DFT results

interface between crystalline MoAlN2 and a-HfSiO4, with 7 interfacial O atoms per nm² / r²SCAN with HSE06 band edges (remark: a learned potential made the glass; doubtful) / Schottky barrier to the valence band: 3.436 eV
interface between crystalline Ta3ZrN4 and a-HfO2, with 4.5 interfacial O atoms per nm² / r²SCAN with HSE06 band edges (remark: a learned potential made the glass; doubtful) / Schottky barrier to the valence band: 3.498 eV
interface between Fe3Cr and a-HfO2 / r²SCAN with HSE06 band edges (remark: a learned potential made the glass; doubtful) / Schottky barrier to the valence band: 3.696 eV
interface between Ni3Zr and a-HfSiO4 / r²SCAN with HSE06 band edges (remark: a learned potential made the glass; doubtful) / Schottky barrier to the valence band: 4.651 eV